Calculated properties

| crystal | space group | case | method | remark | substitutional energy [eV] |
|---|---|---|---|---|---|
| monoclinic YNbO4 | - | Mn at the Nb position, 1 out of 4 | PBEsol | - | 5.14 |
| Ni2SiO4 | Fd-3m, #227 | Li at the Ni position, 1 out of 8 | HSE06 | doubtful: it includes the strain energy of another functional's geometry | 0.86 |
| Heusler LiNi2Ge | - | Cu at the Ni position, 1 out of 16 | r2SCAN | - | 0.38 |
| Na2Pd3O4 | Immm | Ga substituting for Pd (site 2 of 2), 1 in 12 | PBEsol | - | -1.59 |
| Ca2AgZn2P3 | P63/mmc | S substituting for P (4-fold site), 1 in 18 | r²SCAN+D3(BJ) | - | -0.28 |
| Ge6S3SeTe2 | P1 | Sb substituting for Te (site 1 of 2), 1 in 4 | SevenNet-0 (machine-learned potential) | doubtful: it relaxed to a cell whose proportions differ from the given one's by over 8% | 0.47 |
| HfTe3 | P21/m, #11 | Ti at the Hf position, 1 out of 8 | r²SCAN+D3(BJ) | - | 0.67 |
| SrPdBi2O6 | R3, #146 | Ag at the Pd position, 1 out of 4 | PBEsol | - | 1.16 |